{"compound": "initially bare Ag(111), after adsorbing 1.2 F per nm²", "system": "0.86 nm² cell", "method": "r²SCAN+rVV10", "remark": "from a provisional projection", "average ICOHP between an added F atom in an fcc hollow and its 3 bonded Ag neighbors [eV]": -0.80, "average order of the F–Ag bonds as given by ICOBI for added fluorine occupying an fcc hollow and attached to 3 Ag": 0.11}